Calculated properties

According to r2SCAN+rVV10 shifted to the HSE06 gap, Rb2PdICl3 (Amm2, no. 38) has a real part of the refractive index for E ∥ a at 589 nm of 1.68, a refractive index along the b axis at 589 nm of 1.94 and a refractive index along the c axis at 589 nm of 2.05.
At the HSE06 level, Cs2CrCl4 (Cmce, no. 64) shows a calculated Eg^dir of 3.22 eV.
According to r2SCAN, NbIrSn (F-43m, no. 216) has a cell volume per atom of 19.9 Å^3/atom.
According to r2SCAN, L12 Pt3Pb has an ε1 at 633 nm of 35 and an imaginary relative permittivity (2nk) at 633 nm of 34.
At the r2SCAN+rVV10 level, ordered TlIn0.5Al0.5Se2 (C2, no. 5) shows an electron effective mass at 6° from the normal to the ab plane of 0.21 m_e, a conduction-band effective mass at 6° from the a axis of 1.6 m_e and an electron effective mass along b of 1.9 m_e.
According to r2SCAN, LaMnSi2 (Pnma, no. 62) has a mean Bader atomic volume of lanthanum of 21.7 Å3, a mean Bader atomic volume of manganese of 14.4 Å3 and a mean Bader atomic volume of silicon of 21.2 Å3.
At the r2SCAN+SOC level, C16H4F10N4 (P-1) shows a spin splitting of the valence band of 0.00 meV, a valence-band spin-splitting coefficient α of 0.00 eV Å, a spin splitting of the conduction band of 0.00 meV and a SOC-induced spin-splitting parameter α (conduction band) of 0.00 eV Å.
At the r2SCAN+rVV10 level, ordered Cs1.5K0.5ZnBr4 (P-3m1, no. 164) shows an electron effective mass m* of 0.37 m_e.
At the r2SCAN level, CrRhZnGa (F-43m) shows a magnetisation μ0M of 0.70 T and a spin polarization ratio at the Fermi level of -15 %.
According to r2SCAN, CaCu2F11 (I4/mcm) has an electron effective mass m* of 2.30 m_e.
According to r2SCAN, Pt5AgP2 (Immm, no. 71) has a color coordinate L* of 77, a CIELAB a* (+ red, − green) of -2, a b* of 4 and a C* value in CIELAB color space of 5.
According to r2SCAN+rVV10, NiVTe2 (Pmna, no. 53) has a highest spin moment in any atom-centred sphere of 1.72 μ_B and an E(best non-AM order) − E(best AM order) of -37 meV per magnetic atom.